DFT results

PBEsol predicts that the band of the Si-O stretch of OH bonded to Si (mixed with the bend of OH bonded to Si; motion of the slab's own bonds; 6 modes per cell) at the reacting site before the step Mo(CO)6 → Mo(CO)5* + CO on (101)-oriented alpha-cristobalite SiO2 with 4.9 Q3 Si-OH surface sites per nm² (1.6 nm² cell) (remark: not checked against measurements) has an IR band intensity per simulation cell (electric field along the surface normal) of 380 km/mol.